{"formula": "MnBi6Se10", "sg": "R-3m", "case": "(0001) surface plane, top layer Se, then Bi, Se, Bi, Se, Se, Bi and Se", "xc": "r²SCAN+rVV10", "vertical relaxation of surface selenium (negative towards the centre of the slab) [Å]": 0.00}
{"formula": "Rb2Pb(SeO4)2", "sg": "R-3m", "case": "(10-11) surface, ending in half a plane of Pb over Rb", "xc": "r²SCAN", "vertical relaxation of surface lead (negative towards the centre of the slab) [Å]": -0.60}
{"formula": "chalcopyrite AgAlSe2", "sg": "I-42d", "case": "(110) surface, ending in Se over AgAl", "xc": "r²SCAN", "vertical relaxation of surface selenium (negative towards the centre of the slab) [Å]": 0.40}
{"formula": "rhombohedral AgBiSe2", "sg": "R-3m", "case": "(0001) surface, ending in half a plane of Ag over Se", "xc": "r²SCAN", "vertical relaxation of surface silver (negative towards the centre of the slab) [Å]": -0.89}